Simulation summary

* hydroxylated α-cristobalite SiO2(101) (single silanols, 4.9 OH/nm²), O atom (in a molecule with no bond to the surface; bonded to H and C; donating an H bond to O) of intact adsorbed acetic acid, coverage = 0.61/nm2: r2SCAN ΔSCF on r2SCAN+rVV10 geometries (remark: its lab check passed, but had no case like this) core-level O 1s binding energy (from the vacuum level of the adsorbate-free surface, calibrated to one measured line) 539.68 eV, core-level O 1s binding-energy shift (relative to the substrate's own line) 1.71 eV, initial-state part of the O 1s shift (relative to the substrate's own line) 1.23 eV, final-state (screening) part of the O 1s shift (relative to the substrate's own line) 0.48 eV
* OH-terminated m-HfO2(-111) (terminal OH: 2.3 nm⁻², bridging OH: 2.3 nm⁻²), surface O atom (bonded to 3 Hf, and to Si of the adsorbate; 1.1 Å below the adsorbate-free surface's top heavy atom) beside the adsorbed product of the step O-H* + SiCl4 → O-SiCl3* + HCl, coverage = 0.76/nm2: PBEsol ΔSCF on r2SCAN+rVV10 geometries (remark: its lab check passed, but had no case like this; the product may have lower forms) core-level O 1s binding energy (from the vacuum level of the adsorbate-free surface, calibrated to one measured line) 535.78 eV, core-level O 1s binding-energy shift (relative to the substrate's own line) 0.43 eV
* non-crystalline Al2O3 carrying 7.2 fluorine atoms per nm² of surface: PBEsol ΔSCF on r2SCAN+rVV10 geometries (remark: its lab check passed, but had no case like this; one small patch, and a learned potential made the glass; the surface is metastable, as it has a lower form) core-level O 1s binding energy (interior line, about 5 Å deep, from the vacuum level, calibrated to one measured line) 537.74 eV